When the indium gallium aluminum oxide InGa2AlO6 (Cm) (under biaxial strain of -1.6% in the (001) plane) is calculated with DFT-PBEsol, the cell volume per atom is 11.0 Å³ per atom.
We ran SevenNet-l3i5 (machine-learned potential) on ordered Cd0.25Zn0.75Te (P3m1) and found that its cell volume per atom is 31.3 Å³ per atom.
We ran PET-OMAD-S (machine-learned potential) on the hafnium niobium nitride HfNb2N3 (P-3m1) (under an applied pressure of 5 GPa) and found that its cell volume per atom is 10.6 Å³ per atom.
When the tungsten chromium oxide WCrO6 (P6/mmm) is calculated with DFT (LDA), the cell volume per atom is 13.7 Å³ per atom.